Simulation summary

Task: estimate the r2SCAN+rVV10 result for a surface O atom (bonded to H and Ga, and to Si of the adsorbate; 0.2 Å above the adsorbate-free surface's top heavy atom) beside intact adsorbed SiH2I2 on amorphous InGaZnO₄ with 6.9 OH groups/nm² (coverage 0.86 per nm²) (remark: one small patch, and a learned potential made the glass; the surface is metastable, as it has a lower form; at best metastable, as a reacted form is lower).
Answer: O-H bond distance 0.97 Å, O-Ga bond distance 1.89 Å and surface–adsorbate O–Si bond length 1.90 Å

Q: What does r2SCAN+rVV10 give for a surface O atom (bonded to H and Si, and to Nb of the adsorbate; donating an H bond to O; level with the adsorbate-free surface's top heavy atom) beside intact adsorbed NbF5 on α-cristobalite SiO₂(101) slab with single (Q3) silanols at a coverage of 4.9 nm⁻² (coverage 0.61 per nm²)?
A: The O-H bond distance is 0.98 Å, the O-Si bond distance is 1.67 Å, the surface–adsorbate O–Nb bond length is 2.25 Å and the H-bond distance between its own H and the accepting O atom is 2.14 Å.

Q: What does r2SCAN+rVV10 give for a surface O atom (bonded to H and Zr, and to Si of the adsorbate; donating an H bond to Cl; 0.4 Å above the adsorbate-free surface's top heavy atom) beside reacted Si(nPr)Cl3 (split into C3H7Cl2Si (on O and Zr) and Cl (on Zr)) on hydroxylated m-ZrO₂(-111) slab with 4.5 bridge-bonded OH per nm² of surface (coverage 0.75 per nm²) (remark: other products may be lower)?
A: The O-H bond distance is 0.99 Å, the O-Zr bond distance is 2.21 Å, the surface–adsorbate O–Si bond length is 1.71 Å and the H-bond distance between its own H and the accepting Cl atom is 2.11 Å.

Task: estimate the r2SCAN+rVV10 result for a surface O atom (bonded to H and Hf, and to Al of the adsorbate; 0.1 Å above the adsorbate-free surface's top heavy atom) beside the adsorbed product of the step O-H* + AlEt3 → O-AlEt2* + C2H6 on hydroxylated (-111) surface of monoclinic HfO₂ with 2.3 terminal and 2.3 bridging OH groups per nm² (coverage 0.76 per nm²) (remark: the product may have lower forms).
Answer: O-H bond distance 0.97 Å, O-Hf bond distance 2.16 Å and surface–adsorbate O–Al bond length 1.84 Å

Task: estimate the r2SCAN+rVV10 result for an O atom (bonded to H and C, and to Al of the surface) of intact adsorbed acetic acid on pristine aluminum (111) substrate (coverage 0.91 per nm²).
Answer: O-H bond distance 0.97 Å, O-C bond distance 1.59 Å, bond length between adsorbate O and surface Al 1.91 Å and z coordinate relative to the highest non-hydrogen atom of the slab without adsorbate 2.0 Å

Task: estimate the r2SCAN+rVV10 result for an O atom (bonded to H and O) of intact adsorbed H2O2 on p(2×2) asymmetric-dimer reconstruction of clean Si(100) (coverage 0.85 per nm²) (remark: at best metastable, as a reacted form is lower).
Answer: O-H bond distance 1.00 Å, O–O bond length 1.46 Å and z coordinate relative to the highest non-hydrogen atom of the slab without adsorbate 2.3 Å

Q: What does r2SCAN+rVV10 give for a surface O atom (bonded to H and Al, and to Si of the adsorbate; donating 2 H bonds to O; 0.3 Å above the adsorbate-free surface's top heavy atom) beside intact adsorbed SiH2Cl2 on hydroxylated α-Al2O3(0001), with 15.3 bridging OH per nm² (coverage 0.73 per nm²) (remark: a bond of the surface opens)?
A: The O-H bond distance is 1.00 Å, the O-Al bond distance is 1.98 Å, the surface–adsorbate O–Si bond length is 1.74 Å and the min. donated HB length (H···O) is 1.89 Å.

Task: estimate the r2SCAN+rVV10 result for a surface O atom (bonded to H and 3 Zn; level with the adsorbate-free surface's top heavy atom) beside the adsorbed product of the step OH* + aniline → NHPh* + H2O on hydroxylated wz-ZnO(0001) (5.6 μ-OH nm⁻²) (coverage 0.92 per nm²) (remark: the slab has an unscreened polarization field; the product may have lower forms).
Answer: O-H bond distance 0.96 Å, smallest bond length d(O–Zn) 2.06 Å and largest bonded O–Zn distance 2.20 Å

Task: estimate the r2SCAN+rVV10 result for a surface O atom (bonded to H and 3 Cu; 0.1 Å below the adsorbate-free surface's top heavy atom) beside reacted HCl (split into Cl (on Cu) and H (on O)) on clean Cu₂O(111) (coverage 0.81 per nm²) (remark: another termination may be more stable; the surface is metastable, as it has a lower form; includes a rearrangement of the slab; other products may be lower).
Answer: O-H bond distance 0.97 Å, smallest bond length d(O–Cu) 1.85 Å and largest bonded O–Cu distance 1.94 Å

Q: What does r2SCAN+rVV10 give for a surface O atom (bonded to H and 3 La; 0.4 Å above the adsorbate-free surface's top heavy atom) beside reacted acetic acid (split into C2H3O2 (on La) and H (on O)) on bare hexagonal La2O3(0001) (coverage 0.83 per nm²) (remark: other products may be lower)?
A: The O-H bond distance is 0.96 Å, the smallest bond length d(O–La) is 2.52 Å and the largest bonded O–La distance is 2.59 Å.

Task: estimate the r2SCAN+rVV10 result for an O atom (bonded to H and O, and to Cu of the surface) of intact adsorbed H2O2 on pristine copper (111) substrate (coverage 1.14 per nm²) (remark: at best metastable, as a reacted form is lower).
Answer: O-H bond distance 0.97 Å, O–O bond length 1.46 Å, bond length between adsorbate O and surface Cu 2.17 Å and z coordinate relative to the highest non-hydrogen atom of the slab without adsorbate 2.2 Å

Task: estimate the r2SCAN+rVV10 result for an O atom (in OH; bonded to H, and to 2 Mo of the surface) of reacted MeSO3H (split into CH3OS (on Mo), O (on Mo) and OH (on Mo)) on pristine molybdenum (110) substrate (coverage 0.89 per nm²) (remark: other products may be lower).
Answer: O-H bond distance 0.97 Å, bond length between adsorbate O and surface Mo 2.12 Å and z coordinate relative to the highest non-hydrogen atom of the slab without adsorbate 1.7 Å

Q: What does RPBE give for a defect pair of an O interstitial and a H interstitial in Ge (at the measured lattice, charge +1, C2 symmetry)?
A: The O-H bond distance at the defect in the 64-site cell with one k-point is 0.985 Å.